Boltzmann equation in the hybrid HSE06, with Ca's mass set to 7 gives Ca2Si5N8 in Cc (temperature: 300, mass of: Ca, mass: 7.0) a proportion of lattice thermal conductivity due to interband phonon tunnelling at 300 K (Boltzmann transport, HSE06, modified mass for one element) of 6.69 %, a four-phonon scattering fraction for heat-carrying phonons at 300 K (BTE, HSE06, one element's mass changed) of 11.4 %, a phonon mean free path at 50% cumulative lattice thermal conductivity at 300 K (BTE, HSE06, one element's mass changed) of 145.9 nm, a lattice thermal conductivity along the a axis at 300 K from the Boltzmann transport equation using HSE06, with the mass of one element altered of 13.46 W/(m K), a lattice thermal conductivity along the b axis at 300 K from the Boltzmann transport equation in HSE06 with the atomic mass of one element changed of 9.94 W/(m K) and a HSE06 phonon thermal conductivity in the c direction at 300 K from the Boltzmann transport equation with the mass of one atomic species changed of 12.86 W/(m K).
Boltzmann equation in the hybrid HSE06, with Cu's mass set to 107.9 gives CuIn2AsTe2 in I-4m2 (temperature: 300, mass of: Cu, mass: 107.9) a proportion of lattice thermal conductivity due to interband phonon tunnelling at 300 K (Boltzmann transport, HSE06, modified mass for one element) of 1.24 %, a four-phonon scattering fraction for heat-carrying phonons at 300 K (BTE, HSE06, one element's mass changed) of 14.0 %, a phonon mean free path at 50% cumulative lattice thermal conductivity at 300 K (BTE, HSE06, one element's mass changed) of 213.1 nm, a lattice thermal conductivity along the a axis at 300 K from the Boltzmann transport equation using HSE06, with the mass of one element altered of 7.03 W/(m K), a lattice thermal conductivity along the b axis at 300 K from the Boltzmann transport equation in HSE06 with the atomic mass of one element changed of 7.03 W/(m K) and a HSE06 phonon thermal conductivity in the c direction at 300 K from the Boltzmann transport equation with the mass of one atomic species changed of 4.71 W/(m K).
Boltzmann equation in the hybrid HSE06, with Tl's mass set to 39 predicts that TlYTe4 in P4/nbm (temperature: 300, mass of: Tl, mass: 39.0) has a proportion of lattice thermal conductivity due to interband phonon tunnelling at 300 K (Boltzmann transport, HSE06, modified mass for one element) of 13.73 %, a four-phonon scattering fraction for heat-carrying phonons at 300 K (BTE, HSE06, one element's mass changed) of 13.7 %, a phonon mean free path at 50% cumulative lattice thermal conductivity at 300 K (BTE, HSE06, one element's mass changed) of 13.7 nm, a lattice thermal conductivity along the a axis at 300 K from the Boltzmann transport equation using HSE06, with the mass of one element altered of 1.29 W/(m K), a lattice thermal conductivity along the b axis at 300 K from the Boltzmann transport equation in HSE06 with the atomic mass of one element changed of 1.29 W/(m K) and a HSE06 phonon thermal conductivity in the c direction at 300 K from the Boltzmann transport equation with the mass of one atomic species changed of 0.31 W/(m K).
Boltzmann equation in the hybrid HSE06, with Be's mass set to 65.4 predicts that ZnBeSe2 in I-42d (temperature: 300, mass of: Be, mass: 65.4) has a proportion of lattice thermal conductivity due to interband phonon tunnelling at 300 K (Boltzmann transport, HSE06, modified mass for one element) of 1.29 %, a four-phonon scattering fraction for heat-carrying phonons at 300 K (BTE, HSE06, one element's mass changed) of 9.3 %, a phonon mean free path at 50% cumulative lattice thermal conductivity at 300 K (BTE, HSE06, one element's mass changed) of 130.3 nm, a lattice thermal conductivity along the a axis at 300 K from the Boltzmann transport equation using HSE06, with the mass of one element altered of 18.61 W/(m K), a lattice thermal conductivity along the b axis at 300 K from the Boltzmann transport equation in HSE06 with the atomic mass of one element changed of 18.61 W/(m K) and a HSE06 phonon thermal conductivity in the c direction at 300 K from the Boltzmann transport equation with the mass of one atomic species changed of 17.78 W/(m K).
Boltzmann equation in the hybrid HSE06, with Si's mass set to 72.6 predicts that BeZnSi2As4 in I-42m (temperature: 300, mass of: Si, mass: 72.6) has a proportion of lattice thermal conductivity due to interband phonon tunnelling at 300 K (Boltzmann transport, HSE06, modified mass for one element) of 0.00 %, a four-phonon scattering fraction for heat-carrying phonons at 300 K (BTE, HSE06, one element's mass changed) of 7.0 %, a phonon mean free path at 50% cumulative lattice thermal conductivity at 300 K (BTE, HSE06, one element's mass changed) of 383.4 nm, a lattice thermal conductivity along the a axis at 300 K from the Boltzmann transport equation using HSE06, with the mass of one element altered of 37.90 W/(m K), a lattice thermal conductivity along the b axis at 300 K from the Boltzmann transport equation in HSE06 with the atomic mass of one element changed of 37.90 W/(m K) and a HSE06 phonon thermal conductivity in the c direction at 300 K from the Boltzmann transport equation with the mass of one atomic species changed of 30.17 W/(m K).
Boltzmann equation in the hybrid HSE06, with Ge's mass set to 24.3 predicts that Mg2SnGeN4 in Pc (temperature: 300, grain: 20, mass of: Ge, mass: 24.3) has a proportion of lattice thermal conductivity due to interband phonon tunnelling at 300 K (Boltzmann transport, HSE06, modified mass for one element) of 0.36 %, a four-phonon scattering fraction for heat-carrying phonons at 300 K (BTE, HSE06, one element's mass changed) of 2.0 %, a phonon mean free path at 50% cumulative lattice thermal conductivity at 300 K (BTE, HSE06, one element's mass changed) of 357.7 nm, a lattice thermal conductivity along the a axis at 300 K from the Boltzmann transport equation using HSE06, with the mass of one element altered of 42.13 W/(m K), a lattice thermal conductivity along the b axis at 300 K from the Boltzmann transport equation in HSE06 with the atomic mass of one element changed of 42.69 W/(m K) and a HSE06 phonon thermal conductivity in the c direction at 300 K from the Boltzmann transport equation with the mass of one atomic species changed of 44.71 W/(m K).
Boltzmann equation in the hybrid HSE06, with V's mass set to 181 gives sulvanite-type copper vanadium telluride (temperature: 300, mass of: V, mass: 181.0) a proportion of lattice thermal conductivity due to interband phonon tunnelling at 300 K (Boltzmann transport, HSE06, modified mass for one element) of 1.21 %, a four-phonon scattering fraction for heat-carrying phonons at 300 K (BTE, HSE06, one element's mass changed) of 10.5 %, a phonon mean free path at 50% cumulative lattice thermal conductivity at 300 K (BTE, HSE06, one element's mass changed) of 85.8 nm, a lattice thermal conductivity along the a axis at 300 K from the Boltzmann transport equation using HSE06, with the mass of one element altered of 4.46 W/(m K), a lattice thermal conductivity along the b axis at 300 K from the Boltzmann transport equation in HSE06 with the atomic mass of one element changed of 4.46 W/(m K) and a HSE06 phonon thermal conductivity in the c direction at 300 K from the Boltzmann transport equation with the mass of one atomic species changed of 4.46 W/(m K).
Boltzmann equation in the hybrid HSE06, with Zn's mass set to 111 predicts that ZnBeTe2 in I-42d (temperature: 300, mass of: Zn, mass: 111.0) has a proportion of lattice thermal conductivity due to interband phonon tunnelling at 300 K (Boltzmann transport, HSE06, modified mass for one element) of 1.09 %, a four-phonon scattering fraction for heat-carrying phonons at 300 K (BTE, HSE06, one element's mass changed) of 9.1 %, a phonon mean free path at 50% cumulative lattice thermal conductivity at 300 K (BTE, HSE06, one element's mass changed) of 185.6 nm, a lattice thermal conductivity along the a axis at 300 K from the Boltzmann transport equation using HSE06, with the mass of one element altered of 11.15 W/(m K), a lattice thermal conductivity along the b axis at 300 K from the Boltzmann transport equation in HSE06 with the atomic mass of one element changed of 11.15 W/(m K) and a HSE06 phonon thermal conductivity in the c direction at 300 K from the Boltzmann transport equation with the mass of one atomic species changed of 10.59 W/(m K).
Boltzmann equation in the hybrid HSE06, with Ge's mass set to 118.7 predicts that GeW2O8 in P2/c (temperature: 300, mass of: Ge, mass: 118.7) has a proportion of lattice thermal conductivity due to interband phonon tunnelling at 300 K (Boltzmann transport, HSE06, modified mass for one element) of 5.15 %, a four-phonon scattering fraction for heat-carrying phonons at 300 K (BTE, HSE06, one element's mass changed) of 3.2 %, a phonon mean free path at 50% cumulative lattice thermal conductivity at 300 K (BTE, HSE06, one element's mass changed) of 66.9 nm, a lattice thermal conductivity along the a axis at 300 K from the Boltzmann transport equation using HSE06, with the mass of one element altered of 8.46 W/(m K), a lattice thermal conductivity along the b axis at 300 K from the Boltzmann transport equation in HSE06 with the atomic mass of one element changed of 6.97 W/(m K) and a HSE06 phonon thermal conductivity in the c direction at 300 K from the Boltzmann transport equation with the mass of one atomic species changed of 9.32 W/(m K).
Boltzmann equation in the hybrid HSE06, with S's mass set to 127.6 gives AgZnGaS3 in Cm (temperature: 300, grain: 20, mass of: S, mass: 127.6) a proportion of lattice thermal conductivity due to interband phonon tunnelling at 300 K (Boltzmann transport, HSE06, modified mass for one element) of 3.06 %, a four-phonon scattering fraction for heat-carrying phonons at 300 K (BTE, HSE06, one element's mass changed) of 21.7 %, a phonon mean free path at 50% cumulative lattice thermal conductivity at 300 K (BTE, HSE06, one element's mass changed) of 100.1 nm, a lattice thermal conductivity along the a axis at 300 K from the Boltzmann transport equation using HSE06, with the mass of one element altered of 2.76 W/(m K), a lattice thermal conductivity along the b axis at 300 K from the Boltzmann transport equation in HSE06 with the atomic mass of one element changed of 3.48 W/(m K) and a HSE06 phonon thermal conductivity in the c direction at 300 K from the Boltzmann transport equation with the mass of one atomic species changed of 2.87 W/(m K).
Boltzmann equation in the hybrid HSE06, with Rb's mass set to 268 predicts that RbMoSbO6 in Ima2 (temperature: 300, mass of: Rb, mass: 268.0) has a proportion of lattice thermal conductivity due to interband phonon tunnelling at 300 K (Boltzmann transport, HSE06, modified mass for one element) of 19.98 %, a four-phonon scattering fraction for heat-carrying phonons at 300 K (BTE, HSE06, one element's mass changed) of 9.3 %, a phonon mean free path at 50% cumulative lattice thermal conductivity at 300 K (BTE, HSE06, one element's mass changed) of 4.0 nm, a lattice thermal conductivity along the a axis at 300 K from the Boltzmann transport equation using HSE06, with the mass of one element altered of 2.48 W/(m K), a lattice thermal conductivity along the b axis at 300 K from the Boltzmann transport equation in HSE06 with the atomic mass of one element changed of 1.95 W/(m K) and a HSE06 phonon thermal conductivity in the c direction at 300 K from the Boltzmann transport equation with the mass of one atomic species changed of 1.41 W/(m K).
Boltzmann equation in the hybrid HSE06, with Sn's mass set to 47.9 gives Ba2HfSnO6 in Fm-3m (temperature: 300, mass of: Sn, mass: 47.9) a proportion of lattice thermal conductivity due to interband phonon tunnelling at 300 K (Boltzmann transport, HSE06, modified mass for one element) of 6.26 %, a four-phonon scattering fraction for heat-carrying phonons at 300 K (BTE, HSE06, one element's mass changed) of 11.6 %, a phonon mean free path at 50% cumulative lattice thermal conductivity at 300 K (BTE, HSE06, one element's mass changed) of 9.4 nm, a lattice thermal conductivity along the a axis at 300 K from the Boltzmann transport equation using HSE06, with the mass of one element altered of 8.25 W/(m K), a lattice thermal conductivity along the b axis at 300 K from the Boltzmann transport equation in HSE06 with the atomic mass of one element changed of 8.25 W/(m K) and a HSE06 phonon thermal conductivity in the c direction at 300 K from the Boltzmann transport equation with the mass of one atomic species changed of 8.25 W/(m K).
Boltzmann equation in the hybrid HSE06, with Li's mass set to 87.6 predicts that LiGeBO4 in I-4 (temperature: 300, mass of: Li, mass: 87.6) has a proportion of lattice thermal conductivity due to interband phonon tunnelling at 300 K (Boltzmann transport, HSE06, modified mass for one element) of 1.44 %, a four-phonon scattering fraction for heat-carrying phonons at 300 K (BTE, HSE06, one element's mass changed) of 7.1 %, a phonon mean free path at 50% cumulative lattice thermal conductivity at 300 K (BTE, HSE06, one element's mass changed) of 90.8 nm, a lattice thermal conductivity along the a axis at 300 K from the Boltzmann transport equation using HSE06, with the mass of one element altered of 8.46 W/(m K), a lattice thermal conductivity along the b axis at 300 K from the Boltzmann transport equation in HSE06 with the atomic mass of one element changed of 8.46 W/(m K) and a HSE06 phonon thermal conductivity in the c direction at 300 K from the Boltzmann transport equation with the mass of one atomic species changed of 7.85 W/(m K).
Boltzmann equation in the hybrid HSE06, with P's mass set to 70 predicts that ordered GaSb0.5P0.5 in I-42d (temperature: 300, mass of: P, mass: 70.0) has a proportion of lattice thermal conductivity due to interband phonon tunnelling at 300 K (Boltzmann transport, HSE06, modified mass for one element) of 1.00 %, a four-phonon scattering fraction for heat-carrying phonons at 300 K (BTE, HSE06, one element's mass changed) of 8.0 %, a phonon mean free path at 50% cumulative lattice thermal conductivity at 300 K (BTE, HSE06, one element's mass changed) of 186.4 nm, a lattice thermal conductivity along the a axis at 300 K from the Boltzmann transport equation using HSE06, with the mass of one element altered of 23.44 W/(m K), a lattice thermal conductivity along the b axis at 300 K from the Boltzmann transport equation in HSE06 with the atomic mass of one element changed of 23.44 W/(m K) and a HSE06 phonon thermal conductivity in the c direction at 300 K from the Boltzmann transport equation with the mass of one atomic species changed of 21.54 W/(m K).
Boltzmann equation in the hybrid HSE06, with Zn's mass set to 24.3 gives ilmenite-type zinc metagermanate in R-3 (temperature: 300, mass of: Zn, mass: 24.3) a proportion of lattice thermal conductivity due to interband phonon tunnelling at 300 K (Boltzmann transport, HSE06, modified mass for one element) of 4.24 %, a four-phonon scattering fraction for heat-carrying phonons at 300 K (BTE, HSE06, one element's mass changed) of 8.7 %, a phonon mean free path at 50% cumulative lattice thermal conductivity at 300 K (BTE, HSE06, one element's mass changed) of 35.8 nm, a lattice thermal conductivity along the a axis at 300 K from the Boltzmann transport equation using HSE06, with the mass of one element altered of 13.47 W/(m K), a lattice thermal conductivity along the b axis at 300 K from the Boltzmann transport equation in HSE06 with the atomic mass of one element changed of 13.47 W/(m K) and a HSE06 phonon thermal conductivity in the c direction at 300 K from the Boltzmann transport equation with the mass of one atomic species changed of 8.17 W/(m K).
Boltzmann equation in the hybrid HSE06, with Ga's mass set to 27 predicts that Ca3Ga2P4 in C2/c (temperature: 300, mass of: Ga, mass: 27.0) has a proportion of lattice thermal conductivity due to interband phonon tunnelling at 300 K (Boltzmann transport, HSE06, modified mass for one element) of 16.95 %, a four-phonon scattering fraction for heat-carrying phonons at 300 K (BTE, HSE06, one element's mass changed) of 17.8 %, a phonon mean free path at 50% cumulative lattice thermal conductivity at 300 K (BTE, HSE06, one element's mass changed) of 16.5 nm, a lattice thermal conductivity along the a axis at 300 K from the Boltzmann transport equation using HSE06, with the mass of one element altered of 2.05 W/(m K), a lattice thermal conductivity along the b axis at 300 K from the Boltzmann transport equation in HSE06 with the atomic mass of one element changed of 2.16 W/(m K) and a HSE06 phonon thermal conductivity in the c direction at 300 K from the Boltzmann transport equation with the mass of one atomic species changed of 1.84 W/(m K).
Boltzmann equation in the hybrid HSE06, with Zn's mass set to 112.4 gives ordered ZnSe0.25S0.75 in R3m (temperature: 300, mass of: Zn, mass: 112.4) a proportion of lattice thermal conductivity due to interband phonon tunnelling at 300 K (Boltzmann transport, HSE06, modified mass for one element) of 1.00 %, a four-phonon scattering fraction for heat-carrying phonons at 300 K (BTE, HSE06, one element's mass changed) of 17.0 %, a phonon mean free path at 50% cumulative lattice thermal conductivity at 300 K (BTE, HSE06, one element's mass changed) of 379.3 nm, a lattice thermal conductivity along the a axis at 300 K from the Boltzmann transport equation using HSE06, with the mass of one element altered of 20.91 W/(m K), a lattice thermal conductivity along the b axis at 300 K from the Boltzmann transport equation in HSE06 with the atomic mass of one element changed of 20.91 W/(m K) and a HSE06 phonon thermal conductivity in the c direction at 300 K from the Boltzmann transport equation with the mass of one atomic species changed of 18.98 W/(m K).
Boltzmann equation in the hybrid HSE06, with Ca's mass set to 87.6 gives scheelite-type calcium molybdate (temperature: 300, mass of: Ca, mass: 87.6) a proportion of lattice thermal conductivity due to interband phonon tunnelling at 300 K (Boltzmann transport, HSE06, modified mass for one element) of 12.91 %, a four-phonon scattering fraction for heat-carrying phonons at 300 K (BTE, HSE06, one element's mass changed) of 8.7 %, a phonon mean free path at 50% cumulative lattice thermal conductivity at 300 K (BTE, HSE06, one element's mass changed) of 7.9 nm, a lattice thermal conductivity along the a axis at 300 K from the Boltzmann transport equation using HSE06, with the mass of one element altered of 2.96 W/(m K), a lattice thermal conductivity along the b axis at 300 K from the Boltzmann transport equation in HSE06 with the atomic mass of one element changed of 2.96 W/(m K) and a HSE06 phonon thermal conductivity in the c direction at 300 K from the Boltzmann transport equation with the mass of one atomic species changed of 2.64 W/(m K).
Boltzmann equation in the hybrid HSE06, with Mg's mass set to 112.4 gives chalcopyrite magnesium germanium arsenide (temperature: 300, mass of: Mg, mass: 112.4) a proportion of lattice thermal conductivity due to interband phonon tunnelling at 300 K (Boltzmann transport, HSE06, modified mass for one element) of 0.98 %, a four-phonon scattering fraction for heat-carrying phonons at 300 K (BTE, HSE06, one element's mass changed) of 9.3 %, a phonon mean free path at 50% cumulative lattice thermal conductivity at 300 K (BTE, HSE06, one element's mass changed) of 238.3 nm, a lattice thermal conductivity along the a axis at 300 K from the Boltzmann transport equation using HSE06, with the mass of one element altered of 10.17 W/(m K), a lattice thermal conductivity along the b axis at 300 K from the Boltzmann transport equation in HSE06 with the atomic mass of one element changed of 10.17 W/(m K) and a HSE06 phonon thermal conductivity in the c direction at 300 K from the Boltzmann transport equation with the mass of one atomic species changed of 10.54 W/(m K).
Boltzmann equation in the hybrid HSE06, with Sc's mass set to 128 gives CaSc2Te4 in P2/m (temperature: 300, mass of: Sc, mass: 128.0) a proportion of lattice thermal conductivity due to interband phonon tunnelling at 300 K (Boltzmann transport, HSE06, modified mass for one element) of 4.01 %, a four-phonon scattering fraction for heat-carrying phonons at 300 K (BTE, HSE06, one element's mass changed) of 7.9 %, a phonon mean free path at 50% cumulative lattice thermal conductivity at 300 K (BTE, HSE06, one element's mass changed) of 19.0 nm, a lattice thermal conductivity along the a axis at 300 K from the Boltzmann transport equation using HSE06, with the mass of one element altered of 2.99 W/(m K), a lattice thermal conductivity along the b axis at 300 K from the Boltzmann transport equation in HSE06 with the atomic mass of one element changed of 3.52 W/(m K) and a HSE06 phonon thermal conductivity in the c direction at 300 K from the Boltzmann transport equation with the mass of one atomic species changed of 1.92 W/(m K).
Boltzmann equation in the hybrid HSE06, with Ga's mass set to 280 gives GaGeO3 in P-31m (temperature: 300, mass of: Ga, mass: 280.0) a proportion of lattice thermal conductivity due to interband phonon tunnelling at 300 K (Boltzmann transport, HSE06, modified mass for one element) of 1.43 %, a four-phonon scattering fraction for heat-carrying phonons at 300 K (BTE, HSE06, one element's mass changed) of 3.9 %, a phonon mean free path at 50% cumulative lattice thermal conductivity at 300 K (BTE, HSE06, one element's mass changed) of 467.3 nm, a lattice thermal conductivity along the a axis at 300 K from the Boltzmann transport equation using HSE06, with the mass of one element altered of 22.31 W/(m K), a lattice thermal conductivity along the b axis at 300 K from the Boltzmann transport equation in HSE06 with the atomic mass of one element changed of 22.31 W/(m K) and a HSE06 phonon thermal conductivity in the c direction at 300 K from the Boltzmann transport equation with the mass of one atomic species changed of 16.05 W/(m K).
Boltzmann equation in the hybrid HSE06, with As's mass set to 31 predicts that B6As (boron subarsenide) in R-3m (temperature: 300, mass of: As, mass: 31.0) has a proportion of lattice thermal conductivity due to interband phonon tunnelling at 300 K (Boltzmann transport, HSE06, modified mass for one element) of 0.00 %, a four-phonon scattering fraction for heat-carrying phonons at 300 K (BTE, HSE06, one element's mass changed) of 1.0 %, a phonon mean free path at 50% cumulative lattice thermal conductivity at 300 K (BTE, HSE06, one element's mass changed) of 586.2 nm, a lattice thermal conductivity along the a axis at 300 K from the Boltzmann transport equation using HSE06, with the mass of one element altered of 195.04 W/(m K), a lattice thermal conductivity along the b axis at 300 K from the Boltzmann transport equation in HSE06 with the atomic mass of one element changed of 195.04 W/(m K) and a HSE06 phonon thermal conductivity in the c direction at 300 K from the Boltzmann transport equation with the mass of one atomic species changed of 177.69 W/(m K).
Boltzmann equation in the hybrid HSE06, with S's mass set to 12 predicts that hawleyite (cadmium sulfide) (temperature: 300, mass of: S, mass: 12.0) has a proportion of lattice thermal conductivity due to interband phonon tunnelling at 300 K (Boltzmann transport, HSE06, modified mass for one element) of 1.00 %, a four-phonon scattering fraction for heat-carrying phonons at 300 K (BTE, HSE06, one element's mass changed) of 24.0 %, a phonon mean free path at 50% cumulative lattice thermal conductivity at 300 K (BTE, HSE06, one element's mass changed) of 360.6 nm, a lattice thermal conductivity along the a axis at 300 K from the Boltzmann transport equation using HSE06, with the mass of one element altered of 19.35 W/(m K), a lattice thermal conductivity along the b axis at 300 K from the Boltzmann transport equation in HSE06 with the atomic mass of one element changed of 19.35 W/(m K) and a HSE06 phonon thermal conductivity in the c direction at 300 K from the Boltzmann transport equation with the mass of one atomic species changed of 19.35 W/(m K).
Boltzmann equation in the hybrid HSE06, with Mg's mass set to 118 gives Mg2InSbO6 in R3 (temperature: 300, mass of: Mg, mass: 118.0) a proportion of lattice thermal conductivity due to interband phonon tunnelling at 300 K (Boltzmann transport, HSE06, modified mass for one element) of 2.66 %, a four-phonon scattering fraction for heat-carrying phonons at 300 K (BTE, HSE06, one element's mass changed) of 4.6 %, a phonon mean free path at 50% cumulative lattice thermal conductivity at 300 K (BTE, HSE06, one element's mass changed) of 97.3 nm, a lattice thermal conductivity along the a axis at 300 K from the Boltzmann transport equation using HSE06, with the mass of one element altered of 9.82 W/(m K), a lattice thermal conductivity along the b axis at 300 K from the Boltzmann transport equation in HSE06 with the atomic mass of one element changed of 9.82 W/(m K) and a HSE06 phonon thermal conductivity in the c direction at 300 K from the Boltzmann transport equation with the mass of one atomic species changed of 10.17 W/(m K).
Boltzmann equation in the hybrid HSE06, with O's mass set to 64 predicts that Ga2Si2O7 in C2/c (temperature: 300, mass of: O, mass: 64.0) has a proportion of lattice thermal conductivity due to interband phonon tunnelling at 300 K (Boltzmann transport, HSE06, modified mass for one element) of 5.96 %, a four-phonon scattering fraction for heat-carrying phonons at 300 K (BTE, HSE06, one element's mass changed) of 10.8 %, a phonon mean free path at 50% cumulative lattice thermal conductivity at 300 K (BTE, HSE06, one element's mass changed) of 79.7 nm, a lattice thermal conductivity along the a axis at 300 K from the Boltzmann transport equation using HSE06, with the mass of one element altered of 6.46 W/(m K), a lattice thermal conductivity along the b axis at 300 K from the Boltzmann transport equation in HSE06 with the atomic mass of one element changed of 6.24 W/(m K) and a HSE06 phonon thermal conductivity in the c direction at 300 K from the Boltzmann transport equation with the mass of one atomic species changed of 7.89 W/(m K).
Boltzmann equation in the hybrid HSE06, with Mo's mass set to 24.3 predicts that Mg3MoN4 in Pmn2_1 (temperature: 300, mass of: Mo, mass: 24.3) has a proportion of lattice thermal conductivity due to interband phonon tunnelling at 300 K (Boltzmann transport, HSE06, modified mass for one element) of 0.85 %, a four-phonon scattering fraction for heat-carrying phonons at 300 K (BTE, HSE06, one element's mass changed) of 2.7 %, a phonon mean free path at 50% cumulative lattice thermal conductivity at 300 K (BTE, HSE06, one element's mass changed) of 131.4 nm, a lattice thermal conductivity along the a axis at 300 K from the Boltzmann transport equation using HSE06, with the mass of one element altered of 40.10 W/(m K), a lattice thermal conductivity along the b axis at 300 K from the Boltzmann transport equation in HSE06 with the atomic mass of one element changed of 36.00 W/(m K) and a HSE06 phonon thermal conductivity in the c direction at 300 K from the Boltzmann transport equation with the mass of one atomic species changed of 41.67 W/(m K).
Boltzmann equation in the hybrid HSE06, with Sb's mass set to 74.9 predicts that CuAl3Sb2Se2 in P-4m2 (temperature: 300, grain: 20, mass of: Sb, mass: 74.9) has a proportion of lattice thermal conductivity due to interband phonon tunnelling at 300 K (Boltzmann transport, HSE06, modified mass for one element) of 1.37 %, a four-phonon scattering fraction for heat-carrying phonons at 300 K (BTE, HSE06, one element's mass changed) of 14.9 %, a phonon mean free path at 50% cumulative lattice thermal conductivity at 300 K (BTE, HSE06, one element's mass changed) of 132.4 nm, a lattice thermal conductivity along the a axis at 300 K from the Boltzmann transport equation using HSE06, with the mass of one element altered of 7.75 W/(m K), a lattice thermal conductivity along the b axis at 300 K from the Boltzmann transport equation in HSE06 with the atomic mass of one element changed of 7.75 W/(m K) and a HSE06 phonon thermal conductivity in the c direction at 300 K from the Boltzmann transport equation with the mass of one atomic species changed of 4.38 W/(m K).
Boltzmann equation in the hybrid HSE06, with Sr's mass set to 40.1 predicts that Sr2GeO4 (strontium orthogermanate) in P-3m1 (temperature: 300, mass of: Sr, mass: 40.1) has a proportion of lattice thermal conductivity due to interband phonon tunnelling at 300 K (Boltzmann transport, HSE06, modified mass for one element) of 17.17 %, a four-phonon scattering fraction for heat-carrying phonons at 300 K (BTE, HSE06, one element's mass changed) of 16.9 %, a phonon mean free path at 50% cumulative lattice thermal conductivity at 300 K (BTE, HSE06, one element's mass changed) of 5.1 nm, a lattice thermal conductivity along the a axis at 300 K from the Boltzmann transport equation using HSE06, with the mass of one element altered of 1.57 W/(m K), a lattice thermal conductivity along the b axis at 300 K from the Boltzmann transport equation in HSE06 with the atomic mass of one element changed of 1.57 W/(m K) and a HSE06 phonon thermal conductivity in the c direction at 300 K from the Boltzmann transport equation with the mass of one atomic species changed of 3.54 W/(m K).
Boltzmann equation in the hybrid HSE06, with Mg's mass set to 65.4 gives orthorhombic magnesium germanium nitride in Pna2_1 (temperature: 300, mass of: Mg, mass: 65.4) a proportion of lattice thermal conductivity due to interband phonon tunnelling at 300 K (Boltzmann transport, HSE06, modified mass for one element) of 0.47 %, a four-phonon scattering fraction for heat-carrying phonons at 300 K (BTE, HSE06, one element's mass changed) of 2.5 %, a phonon mean free path at 50% cumulative lattice thermal conductivity at 300 K (BTE, HSE06, one element's mass changed) of 336.5 nm, a lattice thermal conductivity along the a axis at 300 K from the Boltzmann transport equation using HSE06, with the mass of one element altered of 54.44 W/(m K), a lattice thermal conductivity along the b axis at 300 K from the Boltzmann transport equation in HSE06 with the atomic mass of one element changed of 56.29 W/(m K) and a HSE06 phonon thermal conductivity in the c direction at 300 K from the Boltzmann transport equation with the mass of one atomic species changed of 58.04 W/(m K).
Boltzmann equation in the hybrid HSE06, with Pb's mass set to 87.6 gives PbGe(BO3)2 in R-3 (temperature: 300, mass of: Pb, mass: 87.6) a proportion of lattice thermal conductivity due to interband phonon tunnelling at 300 K (Boltzmann transport, HSE06, modified mass for one element) of 5.17 %, a four-phonon scattering fraction for heat-carrying phonons at 300 K (BTE, HSE06, one element's mass changed) of 15.1 %, a phonon mean free path at 50% cumulative lattice thermal conductivity at 300 K (BTE, HSE06, one element's mass changed) of 22.7 nm, a lattice thermal conductivity along the a axis at 300 K from the Boltzmann transport equation using HSE06, with the mass of one element altered of 6.78 W/(m K), a lattice thermal conductivity along the b axis at 300 K from the Boltzmann transport equation in HSE06 with the atomic mass of one element changed of 6.78 W/(m K) and a HSE06 phonon thermal conductivity in the c direction at 300 K from the Boltzmann transport equation with the mass of one atomic species changed of 3.36 W/(m K).
Boltzmann equation in the hybrid HSE06, with Cd's mass set to 40.1 gives pyrochlore cadmium pyrotantalate (temperature: 300, mass of: Cd, mass: 40.1) a proportion of lattice thermal conductivity due to interband phonon tunnelling at 300 K (Boltzmann transport, HSE06, modified mass for one element) of 41.46 %, a four-phonon scattering fraction for heat-carrying phonons at 300 K (BTE, HSE06, one element's mass changed) of 29.8 %, a phonon mean free path at 50% cumulative lattice thermal conductivity at 300 K (BTE, HSE06, one element's mass changed) of 2.5 nm, a lattice thermal conductivity along the a axis at 300 K from the Boltzmann transport equation using HSE06, with the mass of one element altered of 2.16 W/(m K), a lattice thermal conductivity along the b axis at 300 K from the Boltzmann transport equation in HSE06 with the atomic mass of one element changed of 2.16 W/(m K) and a HSE06 phonon thermal conductivity in the c direction at 300 K from the Boltzmann transport equation with the mass of one atomic species changed of 2.16 W/(m K).
Boltzmann equation in the hybrid HSE06, with In's mass set to 65.4 gives ZnInAsTe in Pmn21 (temperature: 300, mass of: In, mass: 65.4) a proportion of lattice thermal conductivity due to interband phonon tunnelling at 300 K (Boltzmann transport, HSE06, modified mass for one element) of 0.67 %, a four-phonon scattering fraction for heat-carrying phonons at 300 K (BTE, HSE06, one element's mass changed) of 11.9 %, a phonon mean free path at 50% cumulative lattice thermal conductivity at 300 K (BTE, HSE06, one element's mass changed) of 156.3 nm, a lattice thermal conductivity along the a axis at 300 K from the Boltzmann transport equation using HSE06, with the mass of one element altered of 11.89 W/(m K), a lattice thermal conductivity along the b axis at 300 K from the Boltzmann transport equation in HSE06 with the atomic mass of one element changed of 10.04 W/(m K) and a HSE06 phonon thermal conductivity in the c direction at 300 K from the Boltzmann transport equation with the mass of one atomic species changed of 10.12 W/(m K).